Simulation summary

Task: estimate the rev-vdW-DF2//r²SCAN+rVV10 result for GaEt3 adsorbed on α-quartz SiO2(0001) with 9.7 geminal silanols per nm² (molecularly adsorbed at 0.70 per nm²) (remark: the same calculation in r2SCAN+rVV10 missed its lab check).
Answer: adsorption energy (negative if bound) -0.68 eV